Calculated properties

Within HSE06, VMo2O6 [P42/mnm] is found to have a HSE06 band gap reduction on ferromagnetic spin alignment of 0.32 eV and a HSE06 electronic gap with all magnetic moments aligned parallel of 0.00 eV.